DFT results

AlRbSbH (P3m1, trigonal)
functional: SevenNet-0+D3(BJ) (machine-learned potential)
bulk modulus: 28 GPa

AuKRbAs (Ama2, orthorhombic), under an applied pressure of 1.5 GPa
functional: DFT-PBEsol
remark: doubtful
static k value: 12.2

cubic FeBaO3 (Pm-3m, cubic), under an applied pressure of 6 GPa
functional: WC
N(E) within ~0.2 eV of EF: 0.216 states/eV per atom
spin polarisation near the Fermi level: -21.09 %
maximum local spin moment: 2.857 μ_B

ordered Sr0.5Ca0.5AuGa (P-3m1, trigonal)
functional: SevenNet-0 (machine-learned potential)
minimum optical phonon frequency ω_min at the Γ point (imaginary modes negative): 42.07 cm-1

NiCdC2O6 (R-3, rhombohedral), -1% isotropic strain within the (0001) plane
functional: r2SCAN+rVV10
magnetization M: 0.20 Bohr magnetons per atom

Ge4SF6 (R3, rhombohedral), under an applied pressure of 6 GPa
functional: r2SCAN+D3(BJ)
ΔV/V0: -18.77 %

In4NiIr (P4/mmm, tetragonal)
functional: DFT-PBEsol
N(E) within ~0.2 eV of EF: 0.467 states/eV per atom
shear modulus (VRH average): 36.82 GPa
E_VRH: 98.91 GPa
C11: 151.3 GPa
C12: 77.24 GPa
C13: 81.71 GPa

Ru (ruthenium) (Pm-3n, cubic)
functional: AM05
N(E) within ~0.2 eV of EF: 1.360 states/eV per atom

Al6Pt3Nb2Ta (Cmmm, orthorhombic)
functional: DFT (r2SCAN)
mass density: 9.943 g/cm³
average distance from each atom to its closest neighbor: 2.698 Å
cell length a: 4.102 Å
b: 12.26 Å
cell length c: 7.398 Å
mean separation ⟨d⟩ between niobium and its 12 closest neighbors: 2.885 Å

ordered Cd0.25Hg0.5Zn0.25Te (P-4m2, tetragonal), -1% isotropic strain within the (110) plane
functional: r2SCAN+rVV10+SOC
mean atomic volume: 32.5 Å3/atom

Zr6CSb (R-3, rhombohedral)
functional: MACE-MPA-0 (machine-learned potential)
bulk modulus: 107 GPa

SiC (Imm2), +1.6% biaxial strain in the (100) plane
functional: DFT (r2SCAN)
minimum optical phonon frequency ω_min at the Γ point (imaginary modes negative): 274.7 cm-1
mean phonon thermal conductivity κph at a temperature of 300 K: 186.5 W m⁻¹ K⁻¹
average lattice thermal conductivity of the isotopically pure crystal at room temperature: 203.6 W m⁻¹ K⁻¹
experiment: unstrained SiC (6H, P63mc): thermal conductivity 4.9 W/(cm K), or 490 W/(m K) (298 K)